CrMn2Pd [Fm-3m, #225] was studied in PBEsol+SOC (remark: doubtful: the cells may be in different spin or electronic states, so their differences needn't come from the stated change), where its magnetic moment equals 2.4 μ_B/atom.
NiPt5Zn4 [P4/mmm, #123] was studied in r2SCAN+rVV10, where its electronic density of states near the Fermi level (within about 0.2 eV) equals 0.402 states/eV per atom, its spin polarization near the Fermi level equals -41.67 %, its maximum spin magnetic moment on a single atom equals 1.026 μB and its mL (most magnetic element) equals 0.061 μB.
Within vdW-DF-cx, ilmenite LiNbO3 (ε = +2.25% along [1-100], all other strain components zero) (remark: doubtful) is found to have a harmonic average of the effective mass of holes over crystal directions of 1.855 m_e.
Within HSE06, MgGa2Te4 [Aem2] (remark: doubtful: it includes the strain energy of another functional's geometry) is found to have a ΔE vs. I-42m order of -12.53 meV atom⁻¹.
Ba2Pd6GaAs [R-3m, #166] (-0.5% uniaxial deformation along [0001]) was studied in r2SCAN, where its ΔE vs. the undeformed cell equals 0.125 meV atom⁻¹ and its stress along the uniaxial loading direction (positive for tension) equals -0.316 GPa.
Within r2SCAN, ZrSiC2 [R3m, #160] is found to have a formation energy from the elements of -0.2 eV/atom.
GeSi3 [P-4m2, #115] (using the SnSi3 cell parameters) was studied in r2SCAN+SOC, where its calculated Eg equals 0.7 eV.
In3PAs2 [Imm2, #44] ((001) in-plane biaxial strain of -0.8%) was studied in PET-OMAD-S+D3(BJ) (machine-learned potential), where its ΔE vs. the undeformed cell equals 0.788 meV atom⁻¹ and its average in-plane stress (σxx + σyy)/2 (tensile > 0) equals -0.604 GPa.